| Crystal | System | Functional | Remark | out-of-plane polarisation at the film centre normalised to the bulk value [%] |
|---|---|---|---|---|
| wurtzite Al0.67Sc0.33N(0001) capacitor with short-circuited Mo(110) electrodes | 8 cation planes thick, ordered alloy with zigzag chains of the rarer cation, bcc Mo strained to fit the film, abrupt single-domain model, with Hf in place of all the outermost cations at its top interface, polarized toward the top interface | r2SCAN+rVV10 | not checked against measurements | 99 |
| wurtzite Ga0.67Sc0.33N(0001) capacitor with short-circuited Ir(111) electrodes | monodomain ferroelectric 8 cation layers thick, fcc Ir strained to be commensurate with it, less abundant cation ordered into zigzag chains, sharp interfaces | r2SCAN+rVV10 | not checked against measurements | 102 |